With GGA-PBE, we obtain for monoclinic CdMgGe₂O₄ (Pm) a mean Ge-site bond distance (CN = 3) of 2.013 Å.